Simulation summary

[r2SCAN on HSE06 geometries] β-Ga₂O₃, point defect Pt_Ga, charge 0, spin 1/2, on the Ga site with 6 O at a mean 2.00 Å, about C1 symmetry, nucleus: Ga with 6 O at 1.93 to 2.13 Å, 3.13 Å from the atom with the most spin: quadrupole coupling eQVzz/h of ⁶⁹Ga = 15.8 MHz, net spin on the atom (in its Voronoi cell) = -0.001 electrons
[r2SCAN on HSE06 geometries] hexagonal GaN, As_N–Mg_Ga complex, charge 0, spin 1/2, about C3v symmetry, nucleus: Ga with 4 N at 1.91 to 1.96 Å, 3.7 Å from the atom with the most spin, mean of 6 alike: quadrupole coupling eQVzz/h of ⁶⁹Ga = -11.4 MHz, net spin on the atom (in its Voronoi cell) = -0.001 electrons